La3CuN3 in P4/mmm was studied in PBEsol, where its cell volume per atom equals 17.2 Å³/atom.
NbW4Mo in C2/m, monoclinic was studied in PBEsol, where its Debye temperature from elastic constants equals 393.3 K.
rhombohedral potassium niobate in R3m, rhombohedral (-3% biaxial strain in the (11-20) plane) was studied in PBEsol, where its hole effective mass (harmonic mean over directions) equals 1.473 mₑ, its energy difference ΔE with respect to the unstrained lattice equals 21.17 meV atom⁻¹ and its average in-plane stress (tensile positive) equals -9.880 GPa.
Zr6IrSb2 in P-62m, hexagonal (-1.2% biaxial strain in the (0001) plane) was studied in MACE-MPA-0 (machine-learned potential), where its energy difference ΔE with respect to the unstrained lattice equals 3.825 meV atom⁻¹ and its average in-plane stress (tensile positive) equals -2.382 GPa.
Within HSE06, La2Rh4Si4ON in P4/mmm, tetragonal is found to have an average DOS within approximately ±0.4 eV of the Fermi level of 0.263 states/eV per atom.
Within r2SCAN, Mn5Co6Si in Immm, orthorhombic (+1.5% biaxial strain in the (001) plane) is found to have a net magnetic moment μ of 1.75 Bohr magnetons per atom.
TlCuO2 in P63/mmc, hexagonal (-1.5% biaxial strain in the (0001) plane) was studied in r2SCAN, where its (0001) out-of-plane strain equals 1.056 %.
Pd3TeSSe4 in P3m1, trigonal was studied in rev-vdW-DF2, where its average DOS within approximately ±0.2 eV of the Fermi level equals 0.449 states/eV per atom.
Within PBEsol, Ba2ZnF6 in I4/mmm, tetragonal is found to have an optical transition energy (median) of 12.54 eV.
Sr2YScAg4Zn4 in C2/m, monoclinic (+2.25% shear strain between [001] and [010]) was studied in r2SCAN+SOC, where its average DOS within approximately ±0.4 eV of the Fermi level equals 0.706 states/eV per atom.
Within HSE06, Ti2FePt9 in P4/mmm, tetragonal (remark: not the ground state) is found to have a formation energy of -0.85 eV/atom.
Within PET-OMat-S (machine-learned potential), MnAg3 in P4/mmm (+3.6% shear strain between [110] and [001]) is found to have an energy difference ΔE with respect to the unstrained lattice of 2.937 meV atom⁻¹ and a shear component of the stress tensor of 1.491 GPa.
Within PBEsol+SOC, PrSeCl in P4/nmm, tetragonal (on the lattice of PrTeCl) is found to have a net magnetic moment μ of 0.65 Bohr magnetons per atom.
MgZn3SeTe3 in P3m1, trigonal (on the lattice of MgCd3SeTe3) was studied in PET-MAD-S 1.6 (machine-learned potential), where its Voigt–Reuss–Hill shear modulus equals 16.62 GPa, its E_VRH equals 39.73 GPa, its single-crystal elastic constant C11 equals 42.43 GPa, its single-crystal elastic constant C12 equals 12.45 GPa, its single-crystal elastic constant C13 equals 7.56 GPa and its single-crystal elastic constant C33 equals 55.99 GPa.
C2Cl3N in P21/c (at 1.5 GPa) was studied in rVV10, where its hole effective mass (harmonic mean over directions) equals 2.552 mₑ.
SrBiFeNbO6 in R3, rhombohedral was studied in PBEsol (remark: without LO-TO splitting), where its top zone-centre optical mode equals 691 1/cm.